DFT results

We ran rev-vdW-DF2//r2SCAN+rVV10 on the removal of one surface atom as InF3(g) on hydroxylated bixbyite In2O3(111), with 3.4 bridging OH per nm², after replacing 2.3 OH per nm² by F (1.78 nm² cell) (remark: not checked against measurements; an upper bound) and found that its removal energy at the easiest site found, with any ligands taken from the surface is 7.89 eV.
We ran rev-vdW-DF2//r2SCAN+rVV10 on the removal of one surface atom as Mo(g) on bare Mo(100) following fluorine adsorption, 5.1 × 10¹⁴ cm⁻² F added (0.79 nm² cell) (remark: not checked against measurements; an upper bound; r2SCAN+rVV10's magnetism here may be an artefact) and found that its removal energy at the easiest site found, with any ligands taken from the surface is 7.00 eV.
When the removal of one surface atom as AlH3(g) on bare Al(100) following hydrogen adsorption, 6.3 × 10¹⁴ cm⁻² H added (1.27 nm² cell) is calculated with rev-vdW-DF2//r2SCAN+rVV10 (remark: not checked against measurements; an upper bound), the removal energy at the easiest site found, with any ligands taken from the surface is 1.63 eV.
When the removal of one surface atom as CuH(g) on bare Cu(111) following hydrogen adsorption, 18.2 × 10¹⁴ cm⁻² H added (0.66 nm² cell) is calculated with rev-vdW-DF2//r2SCAN+rVV10 (remark: not checked against measurements; an upper bound), the removal energy at the easiest site found, with any ligands taken from the surface is 3.70 eV.
We ran rev-vdW-DF2//r2SCAN+rVV10 on the removal of one surface atom as GeH2(g) on Si0.5Ge0.5(100)-(2×1), each dimer atom carrying one H, after 4.9 HCl per nm² have adsorbed (1.23 nm² cell) (remark: not checked against measurements; a rebuilt layer, which a real surface needn't reach; an upper bound; one random arrangement of the alloy) and found that its removal energy at the easiest site found, with any ligands taken from the surface is 3.11 eV.
When the removal of one surface atom as RuO3(g) on bare Ru(0001) following oxygen adsorption, 23.8 × 10¹⁴ cm⁻² O added (0.76 nm² cell) is calculated with RPBE//r2SCAN+rVV10 (remark: not checked against measurements; a rebuilt layer, which a real surface needn't reach; an upper bound; r2SCAN+rVV10's magnetism here may be an artefact), the removal energy at the easiest site found, with any ligands taken from the surface is 1.52 eV.
We ran rev-vdW-DF2//r2SCAN+rVV10 on the removal of one surface atom as H2O(g) on rearranged form of bare β-Ga2O3(010), after adsorbing 15.3 HF per nm² (1.37 nm² cell) (remark: not checked against measurements; a rebuilt layer, which a real surface needn't reach; an upper bound) and found that its removal energy at the easiest site found, with any ligands taken from the surface is 0.83 eV.
We ran RPBE//r2SCAN+rVV10 on the removal of one surface atom as SiBr(g) on Si(111), with one H on each top Si atom, after replacing 5.2 H per nm² by Br (1.15 nm² cell) (remark: not checked against measurements; an upper bound) and found that its removal energy at the easiest site found, with any ligands taken from the surface is 4.88 eV.
We ran RPBE//r2SCAN+rVV10 on the removal of one surface atom as AlO(g) on NiAl(110) surface carrying 26.0 adsorbed oxygen atoms per nm², with no adsorbates beforehand (0.92 nm² cell) (remark: not checked against measurements; a rebuilt layer, which a real surface needn't reach; an upper bound) and found that its removal energy at the easiest site found, with any ligands taken from the surface is 8.13 eV.
When the removal of one surface atom as H2O(g) on fluorinated monoclinic ZrO2(001) carrying 7.5 μ-F per nm², after 5.6 HF per nm² have adsorbed (1.07 nm² cell) is calculated with HSE06//r2SCAN+rVV10 (remark: not checked against measurements; a rebuilt layer, which a real surface needn't reach; an upper bound), the removal energy at the easiest site found, with any ligands taken from the surface is 0.75 eV.
When the removal of one surface atom as AlCl3(g) on a-Al2O3 with surface OH (rearranged structure) after OH → Cl exchange at 3.6 sites/nm² (1.11 nm² cell) is calculated with r2SCAN+rVV10 (remark: not checked against measurements; a rebuilt layer, which a real surface needn't reach; an upper bound; one patch of a glass that a learned potential made), the removal energy at the easiest site found, with any ligands taken from the surface is 5.34 eV.
When the removal of one surface atom as CF4(g) on initially bare diamond(100), with symmetric dimers (2×1), after adsorbing 23.7 F per nm² (1.01 nm² cell) is calculated with r2SCAN+rVV10 (remark: not checked against measurements; a rebuilt layer, which a real surface needn't reach; an upper bound; r2SCAN+rVV10's magnetism here may be an artefact), the removal energy at the easiest site found, with any ligands taken from the surface is 2.15 eV.
When the removal of one surface atom as ZnF2(g) on rearranged form of amorphous InGaZnO4 with OH, after replacing 3.4 OH per nm² by F (1.16 nm² cell) is calculated with rev-vdW-DF2//r2SCAN+rVV10 (remark: not checked against measurements; an upper bound; one patch of a glass that a learned potential made), the removal energy at the easiest site found, with any ligands taken from the surface is 3.58 eV.
When the removal of one surface atom as AgCl(g) on bare Ag(111) following chlorine adsorption, 1.2 × 10¹⁴ cm⁻² Cl added (0.86 nm² cell) is calculated with rev-vdW-DF2//r2SCAN+rVV10 (remark: not checked against measurements; an upper bound), the removal energy at the easiest site found, with any ligands taken from the surface is 3.30 eV.
We ran RPBE//r2SCAN+rVV10 on the removal of one surface atom as H2O(g) on OH-terminated a-HfO2 (6.7 OH/nm² before exposure) after taking up 6.7 HCl/nm² (1.20 nm² cell) (remark: not checked against measurements; a rebuilt layer, which a real surface needn't reach; an upper bound; one patch of a glass that a learned potential made) and found that its removal energy at the easiest site found, with any ligands taken from the surface is 0.35 eV.
We ran HSE06//r2SCAN+rVV10 on the removal of one surface atom as SiF4(g) on β-Si3N4(0001) with 6.0 × 10¹⁴ F/cm² and 6.0 × 10¹⁴ NH/cm², after taking up 5.3 × 10¹⁴ HF/cm² (1.50 nm² cell) (remark: not checked against measurements; a rebuilt layer, which a real surface needn't reach; an upper bound) and found that its removal energy at the easiest site found, with any ligands taken from the surface is 3.05 eV.